Computed values

Q: What does HSE06 give for Li3WO4(OH) (space group P-1)?
A: The calculated bandgap is 5.37 eV.

Task: estimate the r2SCAN result for Y₂Co₂Pd (space group I4/mmm).
Answer: magnetic moment 0.00 μB/atom

Q: What does r2SCAN give for ZnGeO₂ (space group Pca2₁)?
A: The magnetic moment is 0.00 μB/atom.

Q: What does r2SCAN+D4 give for a (010) slab of tellurium dioxide (TeO₂) (space group Pbcn)?
A: The valence band maximum below the vacuum level is 6.57 eV.

Q: What does r2SCAN give for SrRu2Sb2 (space group I4/mmm)?
A: The calculated bandgap is 0.00 eV.

Task: estimate the the learned potential PET-MAD, at its own relaxed structure and not DFT's result for In2MoO6 (space group P-31m).
Answer: volume after relaxation with a machine learning potential 11.77 A^3/atom, E_f (MLIP energies, MLIP-relaxed geometries) -1.825 eV per atom and energy relative to competing phases from a machine-learning potential at its own optimized geometries 141 meV atom⁻¹

Task: estimate the r2SCAN+U result for FeCrTi₂Si₂O₁₀ (space group C2).
Answer: bulk elastic modulus 181 GPa

Task: estimate the r2SCAN result for CuCo2O4 (space group I41/amd).
Answer: bulk elastic modulus 217 GPa

Task: estimate the r2SCAN result for Sc3VFe5 (space group R-3m).
Answer: V/N 15.1 A^3/atom

Q: What does r2SCAN give for Fe₇Co₈Sn (space group I4/mmm)?
A: The E_f is -0.17 eV per atom.

Task: estimate the r2SCAN+rVV10 result for W₇Se₁₀S₁₂ (space group P1).
Answer: V/N 23.3 A^3/atom

Task: estimate the r2SCAN result for TiNbNi2 (space group Pm) (no spin).
Answer: E_f -0.31 eV per atom

Q: What does r2SCAN+rVV10 give for SrRh₂Se₄ (space group Pnma)?
A: The magnetic moment is 0.00 μB/atom.

Task: estimate the r2SCAN result for NbOF (space group P1̄).
Answer: V/N 13.8 A^3/atom

Q: What does r2SCAN give for Fe₃CoAl₄ (space group I4/mmm)?
A: The calculated bandgap is 0.00 eV.

Q: What does r2SCAN+U give for NiW₂O₆ (space group Immm)?
A: The largest local moment is 1.60 μB, the magnetic polarization J is 0.00 T, the abs(P(E_F)) is 100 % and the ferromagnetic stabilization energy relative to the lowest competing magnetic order is -69 meV per magnetic atom.

Q: What does r2SCAN give for Mn₂PtAl (space group P6₃/mmc)?
A: The V/N is 14.8 A^3/atom.

Q: What does r2SCAN give for a (211) slab of Zn₂Co₃AlS₈ (space group P4̄3m) (nonmagnetic calculation) (remark: perhaps lowered by a distortion)?
A: The surface energy is 1.08 J/m^2.

Q: What does r2SCAN give for a (011) slab of TaMnAl (space group Cmcm)?
A: The surface energy is 2.50 J/m^2.

Q: What does r2SCAN+rVV10 give for the (10-1) surface of C5H5N3S3 (space group C2/c)?
A: The valence band maximum below the vacuum level is 5.36 eV.

Q: What does r2SCAN give for Tl₂Ba₂GeSe₅ (space group P1̄)?
A: The E_f is -1.25 eV per atom.

Task: estimate the r2SCAN result for BaY₂Te₄ (space group Pnma).
Answer: magnetic moment 0.00 μB/atom

Task: estimate the r2SCAN+U result for Ba3LaMo3O12 (space group P-1).
Answer: crystal density 6.49 g/cm^3 and energy relative to the most stable decomposition products 27 meV atom⁻¹

Task: estimate the r2SCAN result for a (011) slab of MnFeB (space group Ima2).
Answer: surface energy 2.79 J/m^2